Within DD-PBE0 on HSE06 geometries, an Os-for-Si substitution in 4H-SiC (4H polytype, charge +2, spin 1, on the quasi-cubic site of Si, about C3v symmetry, nucleus: C with 1 Os at 1.94 Å and 3 Si at 1.94 Å, 1.94 Å from the atom with the most spin) is found to have an A_iso(¹³C) of -9.48 MHz, a dipolar part of the ¹³C hyperfine interaction, (A∥ − A_iso)/2 of -2.36 MHz and a net unpaired spin inside the atomic Voronoi polyhedron of 0.092 electrons.
Within HSE06, Sn on C's site next to a vacancy of C in C [Fd-3m] (charge -1, spin 1/2, about C2h symmetry, nucleus: C with 4 C at 1.52 to 1.55 Å, 2.41 Å from the atom with the most spin, mean of 4 alike) is found to have an A_iso(¹³C) of 6.97 MHz, a dipolar part of the ¹³C hyperfine interaction, (A∥ − A_iso)/2 of 1.63 MHz, a net unpaired spin inside the atomic Voronoi polyhedron of 0.011 electrons, a PAW-sphere s spin population of the atom of 0.001 electrons and a site-projected net spin of p character (PAW sphere) of 0.007 electrons.
Within r2SCAN on HSE06 geometries, the complex formed by a Ti-for-Zr substitution and a C-for-O substitution in monoclinic ZrO2 (charge -1, spin 1/2, on the O site with 4 Zr at a mean 2.21 Å, about C1 symmetry, nucleus: C with 1 Ti at 1.99 Å and 3 Zr at 2.26 to 2.35 Å, part of the defect and with the most spin) (remark: this charge is never the stable one; in a test radical the isotropic part was over 25% off the all-electron value) is found to have an A_iso(¹³C) of 84.0 MHz and a dipolar part of the ¹³C hyperfine interaction, (A∥ − A_iso)/2 of 58.1 MHz.
The complex formed by a Ti-for-Hf substitution and a C-for-O substitution in monoclinic HfO2 [No. 14] (charge -1, spin 1/2, on the O site with 4 Hf at a mean 2.20 Å, about C1 symmetry, nucleus: C with 1 Ti at 1.98 Å and 3 Hf at 2.25 to 2.34 Å, part of the defect and with the most spin) was studied in r2SCAN on HSE06 geometries (remark: this charge is never the stable one; in a test radical the isotropic part was over 25% off the all-electron value), where its A_iso(¹³C) equals 83.7 MHz and its dipolar part of the ¹³C hyperfine interaction, (A∥ − A_iso)/2 equals 58.3 MHz.
The complex formed by an Y-for-Hf substitution and a C-for-O substitution in HfZrO4 [No. 7] (polar orthorhombic phase, Hf and Zr in alternate (001) planes, charge 0, spin 1/2, on the O site with 2 Hf and 2 Zr at a mean 2.19 Å, about C1 symmetry, nucleus: C with 1 O at 1.43 Å, 2 Zr at 2.22 to 2.25 Å, 1 Hf at 2.41 Å and 1 Y at 2.61 Å, part of the defect and with the most spin) was studied in HSE06 (remark: this charge is never the stable one), where its A_iso(¹³C) equals 59.8 MHz, its dipolar part of the ¹³C hyperfine interaction, (A∥ − A_iso)/2 equals 63.8 MHz, its net unpaired spin inside the atomic Voronoi polyhedron equals 0.660 electrons, its PAW-sphere s spin population of the atom equals 0.020 electrons and its site-projected net spin of p character (PAW sphere) equals 0.344 electrons.